Calculated properties

At the PBE level, K2PtC2 (P-3m1) (+2% biaxial strain in the (0001) plane) shows a calculated minimum vertical band gap of 0.938 eV.